Calculated properties

Compound; Symmetry; Case; Functional; Debye temperature from elastic constants [K]
Li2MgSiS4; I-42m, #121; -; N12; 397.1
V2WCN2; I4/mmm, #139; -; PET-OMat-S (machine-learned potential); 606.8
V5Ti; Cmmm, #65; -; r2SCAN; 333.4
In6N2P3Sb; Pm; -; PET-OMat-S (machine-learned potential); 268.9
AlPt2Cd; P4/mmm, #123; at the lattice parameters of MgPt2Al; r2SCAN; 277.8
BiSc2S; R-3m, #166; -; LDA; 314.8
In3BSb4; Amm2, #38; -; MACE-MPA-0 (machine-learned potential); 179.4
Ca2WTiO6; C2/m; -; HSE06; 550.2